Simulation summary

When the Ag_Ni defect (5-fold site) in Sr2MnNi3Ge4 [C222, #21] (1/9 substitution) is calculated with PET-OMat-S (machine-learned potential), the substitution energy is 0.62 eV.
When the Au_Nb defect in D022 NbAl3 [I4/mmm, #139] (1/9 substitution) is calculated with r2SCAN, the substitution energy is 2.48 eV.
We ran SevenNet-0 (machine-learned potential) on the Pt_Cu defect (9-fold site) in Zr3Cu4Ge2 [P31m, #157] (1/12 substitution) and found that its substitution energy is -1.20 eV.
When Si substituting for Sb in Ba2NiSbO6 [Fm-3m] (1 in 4) is calculated with HSE06 (remark: doubtful: it includes the strain energy of another functional's geometry), the substitution energy is -0.99 eV.
We ran SevenNet-0 (machine-learned potential) on the N_O defect (3-fold site) in AgPd2AuO4 [P2/m, #10] (1/12 substitution) and found that its substitution energy is 2.73 eV.
When the Be_Si defect (next to 4 Hf and 4 Si) in HfSi2 [C2/c, #15] (1/20 substitution) is calculated with r2SCAN, the substitution energy is 0.40 eV.
We ran r2SCAN on the Zn_Al defect in normal spinel MgAl2O4 (1/16 substitution) and found that its substitution energy is 6.40 eV.
We ran r2SCAN on the Rh_Ni defect in Ni2GeO4 [Fd-3m, #227] (1/8 substitution) and found that its substitution energy is 2.57 eV.
We ran PBEsol on Ge substituting for Si in tetragonal SiS2 [I-42d] (1 in 16) and found that its substitution energy is 0.97 eV.
We ran HSE06 on the Al_Si defect (5-fold site) in La2AuCu4Si3 [C222, #21] (1/9 substitution) (remark: doubtful: it includes the strain energy of another functional's geometry) and found that its substitution energy is 0.56 eV.
We ran r2SCAN+rVV10 on the Fe_Mn defect in Ge2MnSe4 [R-3m, #166] (1/4 substitution) and found that its substitution energy is 1.25 eV.
We ran PBEsol on the Si_Ge defect in LaAg2SnGe [I4mm, #107] (1/5 substitution) and found that its substitution energy is 0.01 eV.
When Pb substituting for Bi in Sc4BiS2 [P21/m] (1 in 4) is calculated with PET-MAD-S 1.6 (machine-learned potential), the substitution energy is 0.50 eV.
When the Sb_As defect in MgSiPAs [I2_12_12_1, #24] (1/10 substitution) is calculated with PBEsol, the substitution energy is 0.77 eV.
We ran r2SCAN+rVV10 on the As_Te defect (site 1 of 3) in WMoSTe3 [Cm, #8] (1/12 substitution) (remark: doubtful) and found that its substitution energy is 0.77 eV.
We ran PBEsol on the P_As defect in a sheet of SnAsTe3 (1/7 substitution) and found that its substitution energy is 0.37 eV.